Task: estimate the LAK on r2SCAN geometries result for an O atom (bonded to 1 Ga and 2 Zn; 3.80 Å from the defect) at an O vacancy holding two H (charge +2; as one H on metal and a hydroxyl; the missing O was bonded to 2 In and 1 Ga; nearest metals In at 2.0 Å, In at 2.1 Å, Ga at 2.8 Å, Ga at 3.0 Å and Ga at 3.4 Å) in amorphous phase of In-Ga-Zn-O with 3:2:1 cation stoichiometry (remark: such values missed their lab check; a learned potential made the glass).
Answer: ¹⁷O QCC (C_Q) 5.00 MHz

Q: What does HSE06 on r2SCAN geometries give for an O atom (bonded to 1 Ga and 2 Zn at 1.81 to 1.91 Å) in amorphous Ga-Zn-O with Ga:Zn = 1:2 (undefected host, quenched structure no. 5) (remark: such values missed their lab check; a learned potential made the glass)?
A: The ¹⁷O QCC (C_Q) is 4.86 MHz.

Task: estimate the r2SCAN result for an O atom (bonded to 3 In and 1 Zn; 3.66 Å from the defect) at interstitial H (charge +1; as a hydroxyl; nearest metals In at 2.6 Å, In at 2.6 Å, In at 2.6 Å, In at 2.8 Å and In at 3.4 Å) in amorphous In-Zn oxide (In:Zn = 5:1) (remark: such values missed their lab check; a learned potential made the glass).
Answer: ¹⁷O QCC (C_Q) 2.64 MHz and EFG tensor asymmetry 0.37

Task: estimate the HSE06 on r2SCAN geometries result for an O atom (bonded to 1 In and 2 Ga at 1.82 to 2.15 Å) in amorphous In-Ga-O with In:Ga = 2:1 (undefected host, quenched structure no. 3) (remark: such values missed their lab check; a learned potential made the glass).
Answer: ¹⁷O QCC (C_Q) 5.95 MHz

Task: estimate the r2SCAN result for an O atom (bonded to 4 In; 3.51 Å from the defect) at interstitial H (charge +1; as a hydroxyl; nearest metals In at 2.6 Å, In at 2.7 Å, In at 2.7 Å, In at 2.9 Å and In at 2.9 Å) in am-In2O3 (remark: such values missed their lab check; a learned potential made the glass).
Answer: ¹⁷O QCC (C_Q) 2.99 MHz and EFG tensor asymmetry 0.45

Q: What does r2SCAN give for an O atom (bonded to 1 In and 2 Ga; 3.80 Å from the defect) at an O vacancy holding one H (charge +1; as H on metal; the missing O was bonded to 1 In and 2 Ga; nearest metals Ga at 1.6 Å, In at 2.1 Å, Ga at 2.1 Å, In at 3.5 Å and Ga at 3.7 Å) in amorphous In-Ga-O with In:Ga = 1:1 (remark: such values missed their lab check; a learned potential made the glass)?
A: The ¹⁷O QCC (C_Q) is 4.37 MHz and the EFG tensor asymmetry is 0.89.

Task: estimate the LAK on r2SCAN geometries result for an O atom (bonded to 1 Ga and 3 Zn; 3.27 Å from the defect) at interstitial H (charge -1; as H on metal; nearest metals Zn at 1.6 Å, Zn at 1.7 Å, Zn at 2.9 Å, Zn at 3.1 Å and Zn at 3.2 Å) in amorphous phase of In-Ga-Zn-O with 1:3:6 cation stoichiometry (remark: such values missed their lab check; a learned potential made the glass; usually not the lowest form at this charge; includes a lasting rearrangement of the glass).
Answer: ¹⁷O QCC (C_Q) -1.73 MHz

Task: estimate the r2SCAN result for an O atom (of a hydroxyl; neighbours Ga at 1.98 Å (which has 5 O), In at 2.29 Å (6 O); H at 0.966 Å; 0.97 Å from the defect) at interstitial H (charge -1; as a hydroxyl; nearest metals Ga at 2.4 Å, Ga at 2.4 Å, Ga at 2.5 Å, In at 2.6 Å and Ga at 2.8 Å) in amorphous phase of In-Ga-Zn-O with 1:4:1 cation stoichiometry (remark: such values missed their lab check; a learned potential made the glass; metals trap two of the electrons, and in HSE06 such forms are almost never as stable as charge +1; includes a lasting rearrangement of the glass).
Answer: ¹⁷O QCC (C_Q) -6.79 MHz and EFG tensor asymmetry 0.55

Task: estimate the HSE06 on r2SCAN geometries result for an O atom (bonded to 3 In; 2.54 Å from the defect) at an O vacancy (charge +2; the missing O was bonded to 2 In and 2 Ga; nearest metals Ga at 2.3 Å, In at 2.3 Å, Ga at 2.4 Å, In at 2.6 Å and Ga at 3.4 Å) in amorphous In-Ga-O with In:Ga = 3:1 (remark: such values missed their lab check; a learned potential made the glass; includes a lasting rearrangement of the glass).
Answer: ¹⁷O QCC (C_Q) 4.84 MHz

Task: estimate the r2SCAN result for an O atom (bonded to 4 Zn at 1.94 to 1.98 Å) in amorphous Ga-Zn-O with Ga:Zn = 1:5 (undefected host, quenched structure no. 4) (remark: such values missed their lab check; a learned potential made the glass).
Answer: ¹⁷O QCC (C_Q) -1.85 MHz and EFG tensor asymmetry 0.39

Q: What does r2SCAN give for an O atom (bonded to 1 Ga and 3 Zn; 2.89 Å from the defect) at interstitial H (charge -1; as H on metal; nearest metals Zn at 1.6 Å, Zn at 2.0 Å, Zn at 3.2 Å, Ga at 3.2 Å and Zn at 3.5 Å) in amorphous Ga-Zn-O with Ga:Zn = 1:1 (remark: such values missed their lab check; a learned potential made the glass; usually not the lowest form at this charge; the sign means little, as η is near 1)?
A: The ¹⁷O QCC (C_Q) is -2.37 MHz and the EFG tensor asymmetry is 0.94.

Task: estimate the r2SCAN result for an O atom (bonded to 4 Zn; 3.95 Å from the defect) at interstitial H (charge +1; as a hydroxyl; nearest metals Zn at 2.4 Å, Zn at 2.4 Å, Zn at 2.6 Å, Zn at 2.6 Å and In at 2.7 Å) in amorphous In-Zn-O with In:Zn = 1:5 (remark: such values missed their lab check; a learned potential made the glass).
Answer: ¹⁷O QCC (C_Q) -2.89 MHz and EFG tensor asymmetry 0.29

Task: estimate the r2SCAN result for an O atom (bonded to 1 In and 2 Ga; 2.71 Å from the defect) at interstitial H (charge +1; as a hydroxyl; nearest metals Ga at 2.4 Å, Ga at 2.5 Å, Ga at 2.9 Å, Ga at 2.9 Å and In at 3.4 Å) in amorphous phase of In-Ga-Zn-O with 2:3:1 cation stoichiometry (remark: such values missed their lab check; a learned potential made the glass).
Answer: ¹⁷O QCC (C_Q) 4.78 MHz and EFG tensor asymmetry 0.70

Task: estimate the LAK on r2SCAN geometries result for an O atom (bonded to 3 Ga; 2.97 Å from the defect) at interstitial H (charge -1; as a hydroxyl; nearest metals Ga at 2.2 Å, In at 2.6 Å, Ga at 2.8 Å, Ga at 2.8 Å and Ga at 3.1 Å) in amorphous In-Ga-O with In:Ga = 1:5 (remark: such values missed their lab check; a learned potential made the glass; metals trap two of the electrons, and in HSE06 such forms are almost never as stable as charge +1; includes a lasting rearrangement of the glass).
Answer: ¹⁷O QCC (C_Q) 5.33 MHz

Q: What does r2SCAN give for an O atom (bonded to 3 Ga; 3.50 Å from the defect) at interstitial H (charge -1; as a hydroxyl; nearest metals Ga at 2.4 Å, Ga at 2.5 Å, Ga at 2.9 Å, Ga at 3.0 Å and Ga at 3.2 Å) in amorphous Ga-Zn-O with Ga:Zn = 5:1 (remark: such values missed their lab check; a learned potential made the glass; metals trap two of the electrons; includes a lasting rearrangement of the glass)?
A: The ¹⁷O QCC (C_Q) is 6.34 MHz and the EFG tensor asymmetry is 0.22.

Task: estimate the HSE06 on r2SCAN geometries result for an O atom (bonded to 3 Ga at 1.85 to 2.10 Å) in amorphous Ga-Zn-O with Ga:Zn = 2:1 (undefected host, quenched structure no. 5) (remark: such values missed their lab check; a learned potential made the glass).
Answer: ¹⁷O QCC (C_Q) 5.52 MHz

Task: estimate the HSE06 on r2SCAN geometries result for an O atom (bonded to 2 In, 1 Ga and 1 Zn at 1.95 to 2.24 Å) in amorphous phase of In-Ga-Zn-O with 1:2:1 cation stoichiometry (undefected host, quenched structure no. 7) (remark: such values missed their lab check; a learned potential made the glass).
Answer: ¹⁷O QCC (C_Q) -1.01 MHz

Q: What does HSE06 on r2SCAN geometries give for an O atom (bonded to 3 Ga at 1.86 to 1.95 Å) (the higher in coupling of 2 such) in am-Ga2O3 (undefected host, quenched structure no. 6) (remark: such values missed their lab check; a learned potential made the glass)?
A: The ¹⁷O QCC (C_Q) is 6.28 MHz.

Task: estimate the r2SCAN result for an O atom (bonded to 2 In and 2 Zn; 3.50 Å from the defect) at interstitial H (charge +1; as a hydroxyl; nearest metals Zn at 2.5 Å, Zn at 2.6 Å, In at 2.8 Å, In at 2.8 Å and In at 3.2 Å) in amorphous phase of In-Ga-Zn-O with 2:1:2 cation stoichiometry (remark: such values missed their lab check; a learned potential made the glass; includes a lasting rearrangement of the glass).
Answer: ¹⁷O QCC (C_Q) 2.08 MHz and EFG tensor asymmetry 0.46

Q: What does r2SCAN give for an O atom (bonded to 1 In, 1 Ga and 1 Zn; 2.62 Å from the defect) at an O vacancy holding one H (charge -1; as H on metal; the missing O was bonded to 1 In, 2 Ga and 1 Zn; nearest metals Ga at 1.5 Å, Zn at 1.7 Å, In at 2.4 Å, Ga at 2.5 Å and Ga at 2.9 Å) in am-InGaZnO4 (remark: such values missed their lab check; a learned potential made the glass; it may ionize in a larger cell; metals trap two of the electrons, and in HSE06 such forms are almost never as stable as charge +1)?
A: The ¹⁷O QCC (C_Q) is 5.39 MHz and the EFG tensor asymmetry is 0.17.

Task: estimate the LAK on r2SCAN geometries result for an O atom (bonded to 1 In and 2 Ga; 3.20 Å from the defect) at interstitial H (charge -1; as a hydroxyl; nearest metals Ga at 2.4 Å, In at 2.6 Å, Ga at 2.7 Å, Ga at 2.8 Å and Ga at 3.1 Å) in amorphous In-Ga-O with In:Ga = 1:2 (remark: such values missed their lab check; a learned potential made the glass; metals trap two of the electrons, and in HSE06 such forms are almost never as stable as charge +1; includes a lasting rearrangement of the glass).
Answer: ¹⁷O QCC (C_Q) 6.01 MHz

Q: What does HSE06 on r2SCAN geometries give for an O atom (bonded to 2 Ga and 1 Zn; 2.25 Å from the defect) at interstitial H (charge +1; as a hydroxyl; nearest metals Ga at 2.4 Å, Zn at 2.6 Å, In at 3.0 Å, Ga at 3.1 Å and Zn at 3.3 Å) in amorphous phase of In-Ga-Zn-O with 1:3:2 cation stoichiometry (remark: such values missed their lab check; a learned potential made the glass)?
A: The ¹⁷O QCC (C_Q) is 5.85 MHz.

Q: What does HSE06 on r2SCAN geometries give for an O atom (bonded to 2 In and 2 Zn; 3.29 Å from the defect) at an O vacancy (charge 0; the missing O was bonded to 2 In, 1 Ga and 1 Zn; nearest metals Ga at 1.6 Å, In at 1.9 Å, Zn at 2.3 Å, In at 2.7 Å and Ga at 3.0 Å) in amorphous phase of In-Ga-Zn-O with 1:1:2 cation stoichiometry (remark: such values missed their lab check; a learned potential made the glass; includes a lasting rearrangement of the glass)?
A: The ¹⁷O QCC (C_Q) is 1.67 MHz.

Task: estimate the r2SCAN result for an O atom (bonded to 2 In, 1 Ga and 1 Zn at 1.94 to 2.22 Å) in amorphous In-Ga-Zn oxide (In:Ga:Zn = 5:1:6) (defect-free, quenched sample 5) (remark: such values missed their lab check; a learned potential made the glass).
Answer: ¹⁷O QCC (C_Q) 2.72 MHz and EFG tensor asymmetry 0.66